When trigonal LiInAs [P-3m1, No. 164] is calculated with r2SCAN, the electric field gradient (EFG) V_zz at lithium nuclei is -0.042 ×10²¹ V/m², the asymmetry parameter of the electric field gradient at Li is 0.00, the Li quadrupolar coupling magnitude is 0.041 MHz, the highest-frequency Li NQR line is 0.020 MHz, the electric field gradient (EFG) V_zz at indium nuclei is -11.1 ×10²¹ V/m² and the asymmetry parameter of the electric field gradient at In is 0.00.